DFT results

PBE+D3(BJ) predicts that BiSbTe<sub>3</sub> [P2/m] has a mean spacing of the layers of 9.990 Å.

LDA predicts that a (100)-oriented CaMoS<sub>2</sub>Cl surface [I-4m2] (film 3.8 angstroms in thickness) has a work function of 4.91 eV.